Computed values

r²SCAN run on InGaZnO4 in a low-density amorphous state at 5.53 g/cm³, O vacancy (charge +1; the missing O was bonded to 1 In, 1 Ga and 1 Zn; nearest metals Ga at 1.7 Å, Zn at 1.9 Å, In at 2.3 Å, Ga at 2.8 Å and Ga at 3.3 Å) (remark: not checked against measurements; a learned potential made the glass; this form is never the stable one in HSE06) finished: RMS field spread σ_B of the whole In, Ga and H EPR hyperfine pattern about its center of gravity = 66.6 mT, standard deviation of the full EPR spectrum due to In, Ga and H hyperfine splittings excluding the largest-contributing nucleus = 20.2 mT, spin PR (fraction of the ~170-atom supercell) = 0.047